First-principles data

Task: estimate the DFT (r2SCAN) result for RhAsTe (#198).
Answer: density 8.496 g/cm³, mean distance to the nearest neighbour 2.553 Å, lattice constant a 6.204 Å and mean distance from the Te site to its 4 nearest neighbours 2.636 Å
Experimentally, RhAsTe (pyrite type, Pa-3) has a density of 8.66 g/cm³ (298 K, X-ray density).

Task: estimate the DFT (PBEsol) result for HfRu2TiO8 (Cmm2).
Answer: volume 10.8 Å³ per atom

Task: estimate the DFT (PBEsol) result for AuInGa2 (#123) (remark: doubtful).
Answer: mean Fermi velocity 9.445 10⁵ m/s

Task: estimate the DFT (r2SCAN) result for HfNi3 (#221).
Answer: mean Fermi velocity 2.055 10⁵ m/s